Q: What does PBEsol give for ScOs2 (Fd-3m)?
A: The bulk modulus B is 251 GPa.

Task: estimate the r2SCAN result for PtCo2V3 (P4/mmm) (fixed V3Rh2Pt cell).
Answer: bulk modulus B 157 GPa

Q: What does r2SCAN give for RhCoHf2 (P4/mmm)?
A: The bulk modulus B is 185 GPa.

Q: What does MACE-MPA-0 (machine-learned potential) give for GaRh5P (P4/mmm)?
A: The bulk modulus B is 221 GPa.

Q: What does SevenNet-l3i5 (machine-learned potential) give for Sc3RhCo2Ge3 (Amm2)?
A: The bulk modulus B is 133 GPa.

Q: What does PBEsol give for Rb2Cd2AsBi (P4mm)?
A: The bulk modulus B is 22 GPa.

Q: What does PBEsol give for SnZnAg2STe3 (Cm)?
A: The bulk modulus B is 50 GPa.

Task: estimate the r2SCAN+rVV10 result for CrSeS (P3m1) (fixed VSeS cell).
Answer: bulk modulus B 45 GPa

Q: What does SevenNet-0 (machine-learned potential) give for Zn5CuSiO8 (Immm)?
A: The bulk modulus B is 148 GPa.

Task: estimate the PET-OMAD-S (machine-learned potential) result for Au4Ca3Sr (P3m1).
Answer: bulk modulus B 32 GPa

Task: estimate the SevenNet-l3i5 (machine-learned potential) result for FeMo4Cr5 (P4/mmm).
Answer: bulk modulus B 216 GPa

Q: What does r2SCAN give for AlAgPdHf (F-43m)?
A: The bulk modulus B is 151 GPa.